Formula  Symmetry  Case  Functional  Remark  Result  measured
CoCu  Pmmn, orthorhombic  -  RPBE  -  D(E) averaged from about 0.2 eV below to about 0.2 eV above EF 0.920 states/eV per atom; Fermi velocity averaged over the Fermi surface 3.080 10⁵ m/s; spin polarisation near the Fermi level -65.77 %; max. atomic spin moment ms 1.665 μB  -
Mg₂PtAg  P4/mmm, tetragonal  under +1.8% shear between [100] and [001]  DFT (PBEsol)  -  D(E) averaged from about 0.2 eV below to about 0.2 eV above EF 0.331 states/eV per atom; Fermi velocity averaged over the Fermi surface 7.943 10⁵ m/s; σ_shear 1.295 GPa  -
NbSe2  -  sheet, +1% uniaxial strain along a shortest lattice vector  DFT (PBEsol)  -  D(E) averaged from about 0.2 eV below to about 0.2 eV above EF 0.870 states/eV per atom; E(ε) − E(0) 0.660 meV/atom; σ2D (uniaxial, tensile positive) 0.773 N/m  -
Ag₃Cu₂NiIn₂  Amm2, orthorhombic  -  DFT (PBE)  -  D(E) averaged from about 0.2 eV below to about 0.2 eV above EF 0.365 states/eV per atom  -
CdAg  Pm3̄m, cubic  lattice fixed to that of MgAg  DFT (PBEsol)  -  D(E) averaged from about 0.2 eV below to about 0.2 eV above EF 0.245 states/eV per atom; Fermi velocity averaged over the Fermi surface 14.67 10⁵ m/s; G_Hill 23.23 GPa; VRH-averaged elastic modulus E 65.14 GPa; elastic constant C11 114.6 GPa; elastic constant C12 108.5 GPa  -
hcp scandium  -  -  DFT-LDA  -  D(E) averaged from about 0.2 eV below to about 0.2 eV above EF 1.863 states/eV per atom  -
Ti2PbSnO6  Pmm2  -  DFT (PBEsol)  -  D(E) averaged from about 0.2 eV below to about 0.2 eV above EF 0.391 states/eV per atom; spin polarisation near the Fermi level -12.81 %; max. atomic spin moment ms 0.274 μB  -
A15 Mo₃Ge  -  lattice fixed to that of Mo₃Si  DFT-LDA  -  D(E) averaged from about 0.2 eV below to about 0.2 eV above EF 0.499 states/eV per atom  -
ThCr2Si2-type SrCo2P2  I4/mmm  -  TPSS  -  D(E) averaged from about 0.2 eV below to about 0.2 eV above EF 0.627 states/eV per atom; spin polarisation near the Fermi level 34.38 %; max. atomic spin moment ms 0.400 μB  -
TiSSe  P-3m1  on the lattice of ZrSSe  PBE+D3(BJ)  doubtful  D(E) averaged from about 0.2 eV below to about 0.2 eV above EF 0.216 states/eV per atom  -
tetramanganese nitride (Mn₄N)  Pm3̄m, cubic  -  DFT (PBE)  doubtful  D(E) averaged from about 0.2 eV below to about 0.2 eV above EF 0.929 states/eV per atom; spin polarisation near the Fermi level 59.57 %; max. atomic spin moment ms 3.019 μB  ordered moment = 3.85 μB (ε, for Mn, 77 K, Mn I site, neutron diffraction)
NbCrCN  P3m1, trigonal  lattice fixed to that of NbMoCN  rSCAN  doubtful  D(E) averaged from about 0.2 eV below to about 0.2 eV above EF 0.514 states/eV per atom; Fermi velocity averaged over the Fermi surface 2.303 10⁵ m/s  -
HfTa₂NbN₄  Cmmm, orthorhombic  -  TPSS  -  D(E) averaged from about 0.2 eV below to about 0.2 eV above EF 0.383 states/eV per atom  -
AuCuInBi  P3m1, trigonal  -  DFT (PBEsol)  -  D(E) averaged from about 0.2 eV below to about 0.2 eV above EF 0.320 states/eV per atom; ħω_p (directional average) 6.999 eV; free-carrier plasma energy in the ab plane 7.388 eV; free-carrier plasma energy in the c direction 6.149 eV; (ρλ)_avg over directions 11.27 10⁻¹⁶ Ω m²; product of resistivity and electron mean free path in the ab plane 10.24 10⁻¹⁶ Ω m²  -
PdPtSbI  P3m1, trigonal  -  DFT (PBE)  doubtful: it relaxed to a cell whose proportions differ from the given one's by over 8%  D(E) averaged from about 0.2 eV below to about 0.2 eV above EF 0.393 states/eV per atom; Fermi velocity averaged over the Fermi surface 4.995 10⁵ m/s  -
Ag₂InSn  P3m1, trigonal  -2% (0001) biaxial strain  RPBE  doubtful  D(E) averaged from about 0.2 eV below to about 0.2 eV above EF 0.305 states/eV per atom  -